Simulation summary

SiO₂/Si(111) interface with a nearby oxygen vacancy, layer: amorphous SiO₂, distance from interface 2: 3.8 Å, bonded atoms: 2 Si by TASK (remark: one site in one model; the same calculation in HSE06 missed its lab check) => effective correlation energy U_eff at charge state +1 -1.57 eV
amorphous HfO₂ with 6.7 OH/nm², reaction O-H* + BuCN → O-(BuCN·H)* (BuCN = pentanenitrile), slab cell with a surface area of 1.19 nm² by optB88-vdW//r2SCAN+rVV10 (remark: not checked against measurements; one patch of a glass that a learned potential made) => ΔE_rxn (separated reactants → adsorbed products) -1.16 eV